Relaxed structures from a DFT study of these cases:
- an O vacancy with 2 La in place of 2 Hf beside it near the interface of monoclinic HfO2(001) on amorphous SiO2
- an O vacancy near the interface of monoclinic HfO2(001) on amorphous SiO2

They can include metastable forms and reference structures, such as a clean host or a free molecule. Learned potentials proposed many of the starting structures, and made any amorphous part.

A periodic cell (Hf48La2O177Si39, charge -2), relaxed in r2SCAN:
266
Lattice="11.4649 0 0 0.1224 11.5557 0 0 0 26.6217" pbc="T T T"
O 0.518 4.062 0.026
O 10.481 1.818 0.082
O 2.859 8.622 0.078
O 7.918 8.823 0.095
O 3.434 11.299 0.057
O 1.14 6.712 0.159
O 6.159 4.148 0.279
O 2.762 2.276 0.491
O 9.632 5.277 0.49
O 0.567 9.296 0.497
O 7.428 0.215 0.628
O 5.426 6.991 0.746
Hf 5.646 11.383 0.732
Hf 3.517 6.759 0.962
Hf 9.977 8.996 0.974
Hf 0.767 2.204 1.208
Hf 7.763 4.459 1.23
Hf 9.108 0.756 1.397
Hf 4.738 3.178 1.393
Hf 2.4 10.08 1.543
Hf 0.125 5.559 1.568
O 1.184 0.289 1.744
O 3.605 4.864 1.713
Hf 6.812 7.946 1.669
O 8.306 2.653 1.778
O 5.854 9.687 1.868
O 10.616 7.326 1.962
O 5.476 1.415 2.351
O 7.742 6.133 2.434
O 10.128 10.655 2.377
O 0.912 3.745 2.514
O 3.292 8.332 2.545
O 10.805 1.713 2.708
O 8.607 8.637 2.697
O 3.882 10.951 2.723
O 6.293 3.982 2.799
O 1.693 6.253 2.764
O 3.557 2.832 3.22
O 10.323 5.087 3.187
O 8.152 0.532 3.277
O 1.259 9.719 3.257
O 5.894 7.553 3.484
Hf 0.328 11.537 3.65
Hf 7.147 2.264 3.69
Hf 2.612 4.591 3.687
Hf 9.49 6.944 3.701
Hf 4.838 9.323 3.743
Hf 3.978 1.025 4.032
Hf 10.86 3.32 4.139
Hf 1.778 7.904 4.126
Hf 8.664 10.265 4.1
Hf 6.318 5.651 4.169
O 1.942 0.757 4.369
O 4.321 5.358 4.431
O 6.651 10.017 4.416
O 8.857 3.008 4.467
O 11.229 7.537 4.512
O 5.878 1.282 5.017
O 10.556 10.521 5.021
O 1.317 3.603 5.065
O 8.225 5.9 5.082
O 3.657 8.221 5.135
O 11.153 1.438 5.3
O 8.948 8.355 5.336
O 4.369 10.702 5.312
O 6.612 3.745 5.363
O 2.069 6.05 5.365
O 3.606 1.992 5.898
O 10.493 4.36 5.892
O 1.366 8.922 5.903
O 8.283 11.23 5.925
O 5.952 6.526 6.027
Hf 1.593 1.678 6.28
Hf 8.485 4.011 6.347
Hf 10.845 8.587 6.332
Hf 6.276 10.914 6.298
Hf 3.923 6.308 6.366
Hf 9.91 0.376 6.726
Hf 5.34 2.705 6.725
Hf 3.104 9.622 6.749
Hf 0.766 5.019 6.765
Hf 7.696 7.297 6.781
O 6.666 9.045 7.016
O 2.131 11.393 7.004
O 8.965 2.193 7.092
O 4.375 4.487 7.1
O 11.327 6.822 7.166
O 6.22 0.992 7.638
O 10.896 10.224 7.621
O 1.658 3.299 7.668
O 8.57 5.599 7.729
O 3.99 7.891 7.736
O 0.11 1.225 7.895
O 4.782 10.476 7.893
O 7.03 3.581 7.983
O 2.443 5.853 8.012
O 9.346 8.136 7.985
O 8.864 0.053 8.52
O 4.326 2.411 8.535
O 11.099 4.648 8.486
O 2.043 9.273 8.514
O 6.657 6.978 8.652
Hf 7.957 1.851 8.943
Hf 5.655 8.751 8.919
Hf 1.077 11.079 8.921
Hf 3.349 4.17 8.98
Hf 10.224 6.463 9.033
Hf 4.727 0.561 9.28
Hf 0.213 2.855 9.321
Hf 2.488 7.496 9.44
Hf 9.39 9.769 9.368
Hf 7.105 5.154 9.464
O 2.736 0.239 9.599
O 7.343 9.543 9.578
O 9.696 2.358 9.806
O 0.521 7.029 9.849
O 5.077 4.884 9.863
O 2.136 3.108 10.243
O 11.306 10.005 10.178
O 6.625 0.787 10.252
O 8.917 5.534 10.377
O 4.442 7.693 10.383
O 0.538 1.028 10.51
O 7.278 3.246 10.537
O 5.093 10.209 10.464
O 2.82 5.591 10.659
O 9.649 7.959 10.69
O 11.443 4.051 10.973
O 4.357 1.543 11.085
O 2.127 8.691 11.111
O 8.883 10.708 11.108
Hf 2.344 1.21 11.501
O 6.687 6.031 11.545
Hf 6.978 10.442 11.535
Hf 4.704 5.885 11.657
Hf 0.104 8.245 11.654
Hf 6.168 2.155 11.851
La 9.347 3.642 11.865
Hf 3.86 9.412 11.872
Hf 1.523 4.628 12.046
La 10.498 0.063 12.136
O 7.195 8.642 12.176
O 2.898 11.029 12.216
Hf 8.374 7.083 12.313
O 4.986 3.835 12.516
O 1.413 6.774 12.646
O 2.521 2.938 12.803
O 7.203 0.564 12.889
O 11.096 9.637 12.852
O 10.458 7.014 13.003
O 3.981 7.686 13.026
O 5.355 10.487 13.104
O 0.952 0.896 13.349
O 7.425 2.928 13.282
O 0.048 4.582 13.446
O 8.941 5.21 13.446
O 3.272 5.379 13.385
Si 3.956 3.088 13.547
O 4.698 1.562 13.625
Si 2.693 6.879 13.63
Si 8.282 1.608 13.821
Si 10.421 5.665 13.95
Si 4.994 0.034 14.259
O 8.215 7.46 14.323
O 1.669 10.001 14.398
Si 0.993 11.496 14.615
O 10.877 11.239 15.04
O 3.756 3.42 15.084
O 2.23 7.486 15.076
O 3.897 11.064 15.154
O 6.087 0.214 15.433
O 8.12 1.654 15.489
O 10.618 5.632 15.568
Si 1.593 8.896 15.578
Si 8.296 7.974 15.801
O 8.934 9.49 15.818
O 1.578 0.482 15.988
O 11.493 8.838 15.994
Si 10.412 10.062 16.074
Si 6.775 1.361 16.329
O 6.811 7.958 16.436
Si 2.961 11.109 16.446
O 5.853 2.698 16.515
Si 4.473 3.538 16.504
O 4.665 5.127 16.738
O 2.467 9.586 16.789
O 9.116 7.121 16.961
Si 10.344 6.09 17.087
O 3.415 2.961 17.582
O 4.597 7.682 17.646
O 10.445 10.7 17.557
O 3.534 0.278 17.707
O 0.211 6.816 17.656
O 7.036 0.8 17.832
Si 6.088 8.32 17.806
Si 4.199 6.131 17.914
O 6.243 9.905 17.978
O 10.092 4.899 18.225
O 2.627 6.026 18.18
Si 3.107 1.653 18.463
O 1.539 1.569 18.824
Si 1.261 6.543 18.837
Si 6.987 11.072 18.805
Si 10.1 10.73 19.121
O 5.011 5.611 19.215
O 6.672 7.663 19.188
O 8.484 10.691 19.348
O 10.66 0.509 19.733
Si 10.76 4.541 19.692
O 1.508 7.9 19.661
O 4.05 1.763 19.759
O 0.654 5.413 19.822
O 11.148 2.998 19.933
O 10.815 9.468 19.867
Si 0.399 1.559 19.973
Si 6.146 6.398 20.04
O 5.955 11.318 20.033
O 7.383 5.42 20.331
Si 0.792 9.066 20.496
O 1.817 10.33 20.512
Si 4.858 0.809 20.776
O 9.806 4.909 20.951
O 1.186 1.171 21.368
O 5.441 6.801 21.454
O 5.925 1.725 21.558
Si 8.339 5.044 21.577
O 3.683 0.104 21.682
Si 2.194 11.384 21.701
O 5.237 4.184 21.993
O 0.585 8.579 22.031
O 7.784 3.634 22.213
Si 6.286 3.023 22.421
Si 5.021 5.692 22.558
O 8.279 6.25 22.679
O 3.527 5.814 23.091
O 1.699 10.687 23.101
Si 0.74 9.38 23.426
O 5.99 5.839 23.843
O 6.08 2.499 23.945
O 10.744 9.808 23.938
Si 7.372 6.631 23.99
O 7.067 8.186 24.25
O 10.102 0.691 24.312
O 1.69 4.663 24.336
O 11.219 2.969 24.389
O 8.247 10.413 24.491
O 3.535 1.429 24.576
Si 3.197 5.17 24.557
O 1.325 8.417 24.579
O 10.689 5.484 24.724
Si 9.776 10.76 24.798
Si 4.805 2.432 24.92
O 4.127 3.888 24.92
Si 0.313 4.343 25.045
Si 11.078 1.596 25.187
O 8.13 6.032 25.289
Si 7.238 9.424 25.307
O 1.116 1.046 25.625
O 3.424 6.224 25.694
O 5.906 10.205 25.719
Si 9.676 6.208 25.756
Si 2.748 1.075 25.959
O 10.124 7.72 25.967
Si 1.36 8.203 26.181
O 5.204 1.82 26.38
O 9.955 10.752 26.409

A periodic cell (Hf48La2O177Si39, charge -2), relaxed in r2SCAN:
266
Lattice="11.4649 0 0 0.1224 11.5557 0 0 0 26.6217" pbc="T T T"
O 0.509 4.059 0.011
O 10.464 1.815 0.067
O 2.844 8.625 0.063
O 7.903 8.83 0.095
O 3.42 11.297 0.05
O 1.139 6.701 0.158
O 6.126 4.15 0.269
O 2.744 2.272 0.486
O 9.607 5.259 0.49
O 0.547 9.28 0.49
O 7.409 0.209 0.622
O 5.421 6.986 0.721
Hf 5.623 11.38 0.727
Hf 3.513 6.756 0.93
Hf 9.959 8.985 0.97
Hf 0.747 2.193 1.198
Hf 7.732 4.451 1.221
Hf 9.09 0.748 1.389
Hf 4.709 3.175 1.387
Hf 2.377 10.071 1.536
Hf 0.105 5.548 1.561
O 1.158 0.277 1.736
O 3.576 4.868 1.696
Hf 6.793 7.943 1.666
O 8.278 2.642 1.763
O 5.826 9.678 1.855
O 10.596 7.316 1.959
O 5.447 1.406 2.335
O 7.718 6.122 2.43
O 10.107 10.642 2.375
O 0.887 3.733 2.502
O 3.264 8.315 2.528
O 10.78 1.701 2.697
O 8.587 8.624 2.696
O 3.856 10.939 2.713
O 6.267 3.972 2.788
O 1.651 6.239 2.774
O 3.533 2.827 3.21
O 10.301 5.075 3.182
O 8.132 0.519 3.27
O 1.238 9.708 3.257
O 5.865 7.541 3.47
Hf 0.298 11.524 3.646
Hf 7.122 2.252 3.676
Hf 2.581 4.583 3.681
Hf 9.466 6.928 3.7
Hf 4.804 9.309 3.731
Hf 3.948 1.014 4.018
Hf 10.834 3.307 4.13
Hf 1.745 7.889 4.123
Hf 8.64 10.252 4.099
Hf 6.293 5.641 4.161
O 1.912 0.751 4.352
O 4.294 5.351 4.417
O 6.623 10.003 4.399
O 8.83 3.002 4.451
O 11.199 7.521 4.519
O 5.848 1.27 4.993
O 10.534 10.502 5.03
O 1.288 3.59 5.051
O 8.2 5.885 5.081
O 3.623 8.211 5.123
O 11.121 1.421 5.293
O 6.587 3.735 5.349
O 8.922 8.339 5.341
O 4.335 10.687 5.298
O 2.042 6.033 5.364
O 3.574 1.967 5.886
O 10.465 4.341 5.888
O 1.333 8.886 5.917
O 8.254 11.205 5.92
O 5.926 6.514 6.016
Hf 1.561 1.654 6.273
Hf 8.458 3.991 6.34
Hf 10.813 8.566 6.345
Hf 6.243 10.893 6.28
Hf 3.896 6.293 6.355
Hf 9.882 0.351 6.727
Hf 5.31 2.693 6.699
Hf 3.064 9.61 6.746
Hf 0.738 5 6.759
Hf 7.672 7.277 6.783
O 6.634 9.023 7.001
O 2.063 11.357 6.976
O 8.924 2.16 7.061
O 4.337 4.472 7.078
O 11.297 6.803 7.176
O 6.18 0.974 7.601
O 1.621 3.277 7.647
O 8.548 5.577 7.734
O 3.955 7.873 7.722
O 10.87 10.196 7.655
O 0.071 1.201 7.893
O 4.75 10.455 7.87
O 6.999 3.562 7.972
O 2.412 5.831 8.015
O 9.321 8.122 8.007
O 8.834 0.026 8.52
O 4.305 2.406 8.504
O 11.072 4.628 8.48
O 2.028 9.265 8.548
O 6.623 6.948 8.639
Hf 7.914 1.829 8.922
Hf 5.608 8.715 8.887
Hf 1.029 11.059 8.942
Hf 3.318 4.148 8.967
Hf 10.192 6.433 9.041
Hf 4.688 0.552 9.238
Hf 0.173 2.829 9.304
Hf 9.379 9.761 9.402
O 2.676 0.306 9.501
Hf 7.08 5.127 9.467
Hf 2.457 7.467 9.45
O 7.329 9.477 9.563
O 9.649 2.368 9.762
O 5.049 4.853 9.844
O 0.486 6.976 9.875
O 6.587 0.784 10.187
O 2.087 3.083 10.206
O 11.278 9.971 10.25
O 8.901 5.489 10.399
O 4.415 7.669 10.356
O 5.044 10.173 10.43
O 0.447 0.998 10.535
O 7.26 3.231 10.544
O 2.791 5.556 10.678
O 9.619 7.937 10.721
O 4.313 1.548 11.025
O 11.403 4.017 10.969
O 8.829 10.757 11.145
O 2.089 8.565 11.156
Hf 2.296 1.21 11.444
O 6.664 6.009 11.52
Hf 6.912 10.325 11.46
Hf 4.682 5.844 11.654
Hf 0.102 8.157 11.689
Hf 6.099 2.12 11.816
La 9.318 3.544 11.845
Hf 3.842 9.367 11.888
O 2.817 10.97 12.005
Hf 1.474 4.597 12.055
O 7.205 8.589 12.225
Hf 8.369 7.018 12.306
La 10.609 11.479 12.305
O 5 3.832 12.53
O 2.51 2.933 12.747
O 6.634 0.365 12.763
O 1.396 6.698 12.759
O 10.448 6.865 12.948
O 4 7.549 12.958
O 11.152 9.524 12.97
O 5.179 10.271 13.193
O 1.041 0.867 13.282
O 7.476 2.682 13.302
O 11.439 4.447 13.445
O 8.867 5.118 13.424
O 3.26 5.276 13.423
Si 3.923 3.09 13.536
O 4.664 1.576 13.566
Si 2.735 6.794 13.663
Si 10.357 5.545 13.938
Si 5.425 0.115 14.021
Si 8.253 1.628 14.312
O 8.352 7.429 14.346
O 1.984 9.989 14.328
Si 1.32 11.496 14.561
O 6.744 0.731 15.076
O 3.649 3.322 15.087
O 2.427 7.48 15.114
O 11.256 11.266 15.152
O 4.724 11.282 15.419
O 10.543 5.5 15.555
Si 1.953 8.958 15.591
O 9.302 9.468 15.709
O 2.119 0.544 15.753
Si 8.527 8.018 15.79
O 8.265 2.312 15.894
Si 10.724 10.082 16.142
O 0.441 8.957 16.182
Si 3.466 11.211 16.381
Si 6.877 1.7 16.453
Si 4.306 3.579 16.508
O 7.063 8.134 16.461
O 5.719 2.805 16.607
O 4.462 5.181 16.628
O 2.957 9.677 16.657
O 9.322 7.183 16.981
Si 10.432 6.021 17.072
O 0.415 6.605 17.503
O 4.763 7.687 17.537
O 3.29 3.034 17.64
O 10.52 10.725 17.61
O 3.685 0.371 17.789
O 6.945 0.888 17.837
Si 6.213 8.382 17.779
Si 4.292 6.178 17.878
O 6.217 9.973 17.971
O 10.119 4.925 18.281
O 2.796 6.165 18.429
Si 3.098 1.691 18.512
O 1.533 1.477 18.835
Si 1.31 6.573 18.836
Si 6.933 11.149 18.801
O 5.264 5.577 19.023
Si 10.069 10.811 19.148
O 6.759 7.733 19.184
O 8.447 10.794 19.302
O 1.348 8.013 19.54
Si 10.811 4.583 19.738
O 10.603 0.602 19.76
O 4.001 1.864 19.839
O 11.256 3.055 19.943
O 0.676 5.499 19.863
Si 0.406 1.576 19.995
Si 6.247 6.42 19.977
O 10.714 9.566 19.973
O 5.904 11.375 20.026
O 7.488 5.482 20.346
Si 0.717 9.118 20.502
O 1.77 10.358 20.523
Si 4.823 0.859 20.802
O 9.866 4.896 21.018
O 5.409 6.773 21.336
O 1.169 1.186 21.401
O 5.927 1.727 21.59
Si 8.389 5.063 21.614
O 3.659 0.116 21.692
Si 2.171 11.395 21.719
O 5.242 4.184 21.948
O 0.579 8.569 22.023
O 7.788 3.659 22.223
Si 6.29 3.043 22.426
Si 5.011 5.699 22.484
O 8.32 6.268 22.715
O 3.522 5.816 23.039
O 1.682 10.678 23.112
Si 0.724 9.367 23.424
O 5.982 5.87 23.765
O 10.726 9.796 23.933
O 6.075 2.54 23.955
Si 7.364 6.641 23.991
O 10.1 0.685 24.301
O 1.664 4.713 24.313
O 7.06 8.193 24.252
O 11.233 2.962 24.372
Si 3.184 5.192 24.516
O 8.234 10.421 24.489
O 3.523 1.436 24.566
O 1.303 8.397 24.572
O 10.647 5.462 24.719
Si 9.766 10.757 24.794
Si 4.786 2.449 24.913
O 4.094 3.899 24.89
Si 0.302 4.346 25.032
Si 11.073 1.593 25.175
O 8.086 6.024 25.305
Si 7.225 9.434 25.307
O 1.106 1.038 25.621
O 3.426 6.25 25.65
O 5.889 10.209 25.708
Si 9.643 6.189 25.756
Si 2.74 1.073 25.951
O 10.098 7.699 25.967
Si 1.346 8.192 26.175
O 5.181 1.827 26.37
O 9.944 10.747 26.404

A periodic cell (Hf48La2O177Si39, charge -1, net moment 1 μB), relaxed in r2SCAN:
266
Lattice="11.4649 0 0 0.1224 11.5557 0 0 0 26.6217" pbc="T T T"
O 0.527 4.052 0.02
O 10.485 1.81 0.078
O 2.869 8.611 0.071
O 7.927 8.814 0.089
O 3.44 11.29 0.054
O 1.149 6.704 0.154
O 6.166 4.135 0.278
O 2.773 2.266 0.491
O 9.641 5.267 0.486
O 0.577 9.287 0.49
O 7.435 0.208 0.625
O 5.437 6.979 0.739
Hf 5.655 11.372 0.718
Hf 3.527 6.748 0.948
Hf 9.988 8.986 0.962
Hf 0.775 2.195 1.198
Hf 7.773 4.449 1.223
Hf 9.117 0.746 1.388
Hf 4.743 3.165 1.384
Hf 2.409 10.069 1.532
Hf 0.133 5.549 1.556
O 1.192 0.28 1.743
O 3.615 4.855 1.714
Hf 6.822 7.938 1.657
O 8.314 2.644 1.782
O 5.863 9.677 1.866
O 10.626 7.316 1.959
O 5.485 1.408 2.352
O 7.751 6.123 2.43
O 10.136 10.647 2.375
O 0.92 3.736 2.509
O 3.3 8.323 2.539
O 10.815 1.705 2.706
O 8.616 8.629 2.692
O 3.889 10.941 2.721
O 6.303 3.974 2.799
O 1.699 6.244 2.762
O 3.562 2.819 3.216
O 10.329 5.074 3.183
O 1.265 9.706 3.25
O 8.159 0.521 3.274
O 5.904 7.541 3.479
Hf 0.337 11.524 3.637
Hf 7.155 2.253 3.682
Hf 2.622 4.58 3.673
Hf 9.498 6.932 3.687
Hf 4.848 9.312 3.731
Hf 3.989 1.014 4.021
Hf 10.867 3.311 4.127
Hf 1.788 7.894 4.11
Hf 8.674 10.256 4.087
Hf 6.326 5.642 4.156
O 1.952 0.742 4.371
O 4.329 5.346 4.431
O 6.661 10.008 4.415
O 8.866 2.993 4.472
O 11.238 7.523 4.51
O 5.887 1.268 5.021
O 10.563 10.508 5.017
O 1.323 3.59 5.062
O 8.231 5.887 5.079
O 3.664 8.206 5.129
O 11.161 1.424 5.3
O 8.956 8.342 5.331
O 4.377 10.688 5.309
O 6.62 3.732 5.368
O 2.076 6.036 5.364
O 3.616 1.984 5.894
O 10.502 4.352 5.891
O 1.375 8.919 5.894
O 8.294 11.224 5.924
O 5.96 6.517 6.024
Hf 1.605 1.669 6.266
Hf 8.496 4.001 6.337
Hf 10.858 8.576 6.312
Hf 6.287 10.906 6.286
Hf 3.933 6.297 6.352
Hf 9.922 0.365 6.708
Hf 5.348 2.691 6.716
Hf 0.777 5.007 6.748
Hf 3.113 9.612 6.731
Hf 7.705 7.287 6.76
O 6.674 9.035 7.011
O 2.148 11.389 7.012
O 8.983 2.186 7.104
O 4.386 4.475 7.1
O 11.341 6.812 7.166
O 10.902 10.214 7.613
O 6.237 0.982 7.652
O 1.67 3.292 7.666
O 8.578 5.593 7.727
O 3.998 7.886 7.731
O 0.121 1.216 7.896
O 4.791 10.472 7.89
O 7.044 3.569 7.994
O 2.454 5.849 8.011
O 9.357 8.12 7.974
O 8.872 0.042 8.52
O 4.329 2.393 8.533
O 11.111 4.635 8.489
O 2.047 9.261 8.504
O 6.666 6.972 8.649
Hf 7.972 1.835 8.93
Hf 5.658 8.74 8.899
Hf 1.094 11.068 8.907
Hf 3.359 4.161 8.966
Hf 10.245 6.454 9.015
Hf 4.739 0.547 9.272
Hf 0.231 2.841 9.306
Hf 9.404 9.748 9.329
Hf 7.115 5.156 9.442
Hf 2.499 7.491 9.423
O 2.755 0.212 9.627
O 7.349 9.534 9.566
O 9.705 2.332 9.831
O 5.092 4.877 9.854
O 0.534 7.036 9.851
O 2.144 3.096 10.243
O 11.305 10.01 10.166
O 6.641 0.773 10.282
O 8.938 5.508 10.371
O 4.446 7.681 10.377
O 0.55 1.011 10.507
O 5.103 10.195 10.459
O 7.286 3.239 10.557
O 2.832 5.579 10.646
O 9.659 7.944 10.683
O 11.458 4.032 10.973
O 4.381 1.562 11.081
O 2.138 8.729 11.1
O 8.897 10.648 11.092
Hf 2.349 1.211 11.497
O 6.709 6.016 11.532
Hf 6.999 10.4 11.505
Hf 4.721 5.899 11.63
Hf 0.112 8.254 11.64
Hf 6.171 2.156 11.823
La 9.372 3.678 11.823
Hf 3.856 9.427 11.867
Hf 1.547 4.626 12.033
La 10.459 0.072 12.079
O 7.168 8.609 12.159
Hf 8.383 7.078 12.307
O 2.973 11.073 12.286
O 5.016 3.834 12.502
O 1.432 6.781 12.616
O 2.546 2.933 12.805
O 11.104 9.686 12.81
O 7.45 0.573 12.901
O 10.475 7.042 13.016
O 3.986 7.718 13.03
O 5.454 10.569 13.075
O 0.905 0.894 13.303
O 7.422 2.966 13.347
O 0.066 4.596 13.434
O 8.969 5.213 13.425
O 3.296 5.391 13.363
Si 3.983 3.103 13.541
O 4.751 1.579 13.623
Si 2.702 6.89 13.615
Si 10.443 5.681 13.947
Si 8.12 1.658 13.961
Si 4.996 0.046 14.261
O 8.207 7.455 14.308
O 1.654 9.994 14.369
Si 0.973 11.487 14.571
O 10.851 11.258 15.017
O 3.785 3.423 15.079
O 2.212 7.485 15.057
O 3.93 11.014 15.143
O 6.115 0.27 15.411
O 8.139 1.666 15.589
O 10.622 5.634 15.562
Si 1.574 8.894 15.559
Si 8.288 7.979 15.786
O 8.915 9.503 15.781
O 1.593 0.488 15.919
O 11.471 8.85 15.963
Si 10.39 10.072 16.058
Si 6.747 1.368 16.408
O 6.805 7.96 16.423
Si 2.954 11.105 16.414
O 5.857 2.717 16.547
Si 4.466 3.555 16.517
O 4.66 5.14 16.735
O 2.442 9.592 16.766
O 9.122 7.139 16.941
Si 10.347 6.104 17.082
O 10.417 10.707 17.54
O 3.406 2.963 17.579
O 0.214 6.835 17.645
O 4.593 7.691 17.642
O 3.538 0.286 17.657
Si 6.089 8.315 17.802
O 7.005 0.794 17.886
Si 4.195 6.141 17.918
O 6.249 9.901 17.973
O 10.091 4.913 18.212
O 2.622 6.028 18.169
Si 3.105 1.642 18.449
O 1.541 1.54 18.808
Si 1.261 6.553 18.831
Si 6.979 11.043 18.846
Si 10.1 10.727 19.115
O 5.009 5.615 19.21
O 6.678 7.656 19.177
O 8.485 10.677 19.358
O 10.654 0.511 19.716
O 4.062 1.73 19.734
Si 10.762 4.544 19.679
O 1.521 7.909 19.651
O 0.649 5.425 19.811
O 10.827 9.467 19.844
O 11.161 3 19.894
Si 0.399 1.556 19.959
Si 6.152 6.393 20.037
O 5.943 11.272 20.066
O 7.388 5.413 20.321
Si 0.8 9.069 20.489
O 1.82 10.338 20.509
Si 4.854 0.795 20.783
O 9.808 4.895 20.94
O 1.178 1.177 21.358
O 5.929 1.722 21.536
O 5.45 6.797 21.451
Si 8.343 5.033 21.569
O 3.671 0.117 21.694
Si 2.184 11.392 21.703
O 5.244 4.178 21.984
O 0.586 8.58 22.021
O 7.789 3.623 22.202
Si 6.29 3.014 22.41
Si 5.028 5.685 22.553
O 8.286 6.237 22.673
O 3.534 5.804 23.085
O 1.684 10.692 23.099
Si 0.738 9.375 23.421
O 5.996 5.829 23.839
O 6.083 2.481 23.93
O 10.74 9.791 23.938
Si 7.379 6.619 23.984
O 7.079 8.175 24.243
O 10.111 0.68 24.307
O 1.699 4.649 24.328
O 11.223 2.959 24.383
Si 3.205 5.155 24.547
O 8.248 10.411 24.489
O 3.539 1.417 24.571
O 1.332 8.412 24.57
O 10.698 5.475 24.719
Si 9.778 10.752 24.794
Si 4.811 2.418 24.91
O 4.137 3.875 24.916
Si 0.321 4.332 25.037
Si 11.083 1.588 25.182
O 8.137 6.021 25.286
Si 7.245 9.413 25.298
O 1.122 1.045 25.632
O 3.432 6.209 25.688
Si 9.684 6.197 25.749
O 5.912 10.189 25.716
Si 2.756 1.066 25.955
O 10.133 7.708 25.965
Si 1.369 8.194 26.171
O 5.212 1.807 26.372
O 9.959 10.745 26.406
